DFT results

At the HSE06 ΔSCF on r2SCAN geometries level, the chlorine–magnesium complex (Cl_O–Mg_Zr) in m-zirconia (charge +3, on the O site with 3 Zr at 2.05 to 2.16 Å, atom: Cl with 2 O at 1.64 to 1.65 Å, 1 Mg at 2.44 Å and 4 Zr at 2.82 to 3.16 Å, part of the defect) (remark: such values missed their lab check, which had only other elements) shows a core-level Cl 2p binding-energy shift (relative to Cl on O's site at charge +1) of 4.80 eV.
According to HSE06 ΔSCF on r2SCAN geometries, the chlorine–tantalum complex (Cl_S–Ta_W) in 2H-tungsten disulfide (2H polytype, at the measured lattice, charge 0, atom: Cl with 2 W at 2.47 Å, 1 Ta at 2.50 Å and 4 S at 3.14 to 3.17 Å, part of the defect) (remark: such values missed their lab check, which had only other elements) has a core-level Cl 2p binding-energy shift (relative to Cl on S's site at charge +1) of -0.60 eV.